crystal & space group & functional & electronic DOS in a window of about ±0.2 eV centered on the Fermi energy [states/eV per atom] \\
\hline
monoclinic Ge3Si2C & Cm & TM & 0.079 \\